Computed values

When a (10-10) slab of Hf₂AlN MAX phase (13.7-Å-thick slab) is calculated with PBEsol, the surface energy per unit area is 2.61 J m-2.

We ran r2SCAN+rVV10 on Mg_{Al} in manganese aluminum boride MAB phase (1/5 substitution) and found that its electronic density of states near the Fermi level (within about 0.4 eV) is 0.347 states/eV per atom, its DOS spin polarization near EF is 25.44 %, its total spin magnetic moment of the cell is 3.978 μ_B and its maximum spin magnetic moment on a single atom is 0.983 μ_B.

When a (100) slab of Sr₂MnO₃F (P4/nmm, #129) (5.7-Å-thick slab) is calculated with r2SCAN (remark: not the ground state), the surface energy per unit area is 0.99 J m-2.

We ran PBEsol on a (11-20) slab of Ti₂RhNiSb₂ (R3m, #160) (10.5-Å-thick slab) and found that its surface energy per unit area is 1.40 J m-2.